Computed values

1. (010) TaWC2 surface [C2/m], film 4.7 angstroms in thickness: PBEsol density of electronic states g(E) within roughly 0.2 eV on either side of the Fermi level 0.544 states/eV per atom
2. Ni2AuSn [P4/mmm], In_Sn defect, 1-in-8 replacement: PBE density of electronic states g(E) within roughly 0.4 eV on either side of the Fermi level 0.583 states/eV per atom
3. (001) rock-salt ZrN surface, film 11.4 angstroms in thickness: PW91 (remark: doubtful: it includes the strain energy of another functional's geometry) specific surface energy 1.36 J m⁻²
4. MnCdV2O7 [C2]: LDA+U magnetization M 0.45 μB/atom
5. tetragonal CsAuCl3 perovskite, Cu_i⁰ defect, pure-element reservoirs, 30-atom supercell: PBE+D3 (remark: doubtful: it includes the strain energy of another functional's geometry) formation energy 1.10 eV
6. GaS, 2D slab: PBEsol ionisation energy 6.32 eV
7. (100) CsCNS surface [Pnma], film 12.3 angstroms in thickness: r2SCAN avg. NN distance r_NN 1.789 angstrom, slab thickness d between the centres of the outermost atoms 11.62 angstrom, shortest interatomic distance 1.179 angstrom
8. PdPtGe [P1], Vac_Pt⁰ defect (site 1 of 3), 27 atoms per supercell: PBE average displacement of first-nearest-neighbor atoms away from the defect site 0.002 angstrom, largest displacement of a host atom 0.178 angstrom
9. GeSi2C2Sn [P3m1], (11-20) surface, 7.1 Å film: PBE avg. NN distance r_NN 1.982 angstrom, slab thickness d between the centres of the outermost atoms 6.931 angstrom, shortest interatomic distance 1.793 angstrom
10. (11-20) MgBe2As2 surface [P-3m1], film 3.8 angstroms in thickness: LAK ionisation energy 5.53 eV
11. (111) Ta3Cu surface [Pm-3m], film 7.0 angstroms in thickness: PBEsol theoretical energy gap 0.00 eV
12. Ga2Al2P3As [Cm], (010) surface, 3.9 Å film: r2SCAN+rVV10 (remark: doubtful: it includes the strain energy of another functional's geometry) specific surface energy 0.84 J m⁻²
13. (11-20) CdSnSb2 surface [R3m], film 7.1 angstroms in thickness: LDA electron work function 4.83 eV
14. Os2P2NCl [Pc]: PBE theoretical minimum direct band gap 0.502 eV
15. ScFeO3 [R32]: MACE-MPA-0 (machine-learned potential) (remark: not the ground state) Voigt–Reuss–Hill shear modulus 68.27 GPa, E_VRH 180.9 GPa, elastic tensor component C11 285.1 GPa, elastic tensor component C12 145.2 GPa, elastic tensor component C13 116.6 GPa, elastic tensor component C33 238.8 GPa
16. TiSi [Cmmm], (010) surface, 6.2 Å film: PBEsol avg. NN distance r_NN 2.617 angstrom, slab thickness d between the centres of the outermost atoms 4.117 angstrom, shortest interatomic distance 2.616 angstrom